Calculations on SnPtS4 in P-3m1 (+4.5% uniaxial strain along [1-100]) with rev-vdW-DF2 yield a strain energy of 16.30 meV/atom and a stress along the uniaxial loading direction (positive for tension) of 5.671 GPa.